Computed values

Substitutional Ba on the Zn site (BaZn) in indium gallium zinc oxide in R3m was studied in r2SCAN with HSE06 band edges, where its most positive stable charge state equals 1 e and its lowest stable charge state q equals 0.00 e. The etch step *CuF + *F → CuF2(g) (the Cu is an adatom, and takes F from the terrace) on Cu(100) bearing 3.9 terrace F per nm² (1.01 nm² slab cell) was studied in r2SCAN+rVV10, where its r(Cu-F) at the TS, bond formed equals 2.41 Å, its copper-fluorine distance in the transition-state geometry, for the bond that breaks equals 2.05 Å and its minimum possible magnitude of the TS imaginary frequency equals 116 cm^-1. the gas-phase dissociative ionization e⁻ + Ge(allyl)Cl3 → GeCl3 + allyl⁺ + 2 e⁻ was studied in r2SCAN-D4//ωB97X-D3(BJ) (remark: not checked against measurements), where its thermochemical reaction threshold ΔE(0 K) equals 10.63 eV. the transfer of N(CH3)2 from adsorbed Al(N(CH3)2)F to the Al-terminated γ-TiAl(110) surface to leave adsorbed AlF was studied in rev-vdW-DF2, where its Al–N distance in the transition state, breaking bond equals 3.29 Å, its imaginary frequency of the transition state (magnitude, rigid slab) equals 75 cm^-1, its net Bader charge on the adsorbate in the activated complex equals -1.04 e and its zero-point energy contribution to the forward activation barrier equals -0.04 eV.